{"compound": "MgRh2Sb", "space_group": "Fm-3m", "system": "(221) surface", "method": "r²SCAN+rVV10", "surface energy [J m⁻²]": 1.23}
{"compound": "LaAg5Cd7", "space_group": "Imm2", "method": "r²SCAN+rVV10", "modulus of elasticity in shear [GPa]": 18, "Young's modulus E [GPa]": 51}
{"compound": "Tb3Zn2", "space_group": "I4/mmm", "method": "r²SCAN+rVV10", "mass per unit volume [g/cm³]": 8.34, "energy above the lowest-energy combination of other phases [meV per atom]": 19, "density of states at the Fermi energy [per eV per atom]": 0.80}
{"compound": "Ge2SiS6 (011)", "space_group": "Ibam", "method": "r²SCAN", "VBM depth below vacuum [eV]": 6.59}
{"compound": "SnSbSe2Cl", "space_group": "Pnma", "method": "r²SCAN+rVV10", "mass per unit volume [g/cm³]": 4.90, "energy above the lowest-energy combination of other phases [meV per atom]": 35, "cohesive energy per atom [eV atom⁻¹]": 3.17}
{"compound": "CaZn2F6", "space_group": "Pbcn", "method": "r²SCAN+rVV10", "mass per unit volume [g/cm³]": 4.39, "energy above the lowest-energy combination of other phases [meV per atom]": 10, "cohesive energy per atom [eV atom⁻¹]": 4.38}
{"compound": "Hf2CoAs (111)", "space_group": "P2_1/m", "method": "r²SCAN", "surface energy [J m⁻²]": 1.61}
{"compound": "In3AsTeSe2", "space_group": "Cm", "method": "r²SCAN", "clamped-ion permittivity ε∞ computed with the r2SCAN functional": 8.40}
{"compound": "K4U3O10", "space_group": "I4/mmm", "method": "HSE", "calculated energy band gap [eV]": 1.91}
{"compound": "dolomite-type SrSn(BO3)2", "method": "HSE", "calculated minimum direct energy gap [eV]": 6.33, "calculated band gap in the presence of spin-orbit coupling [eV]": 5.80, "mass per unit volume [g/cm³]": 4.51, "energy above the lowest-energy combination of other phases [meV per atom]": -15}
{"compound": "cadmium silicon diphosphide chalcopyrite", "method": "HSE", "volume per atom [A^3/atom]": 21.2}
{"compound": "LiCu3", "space_group": "Cmmm", "method": "r²SCAN", "volume per atom [A^3/atom]": 11.6}